Computed values

Within PBEsol, Cd2Zn2TeS3 in Cm, #8 (remark: without LO-TO splitting) is found to have a highest zone-center phonon of 303 cm⁻¹.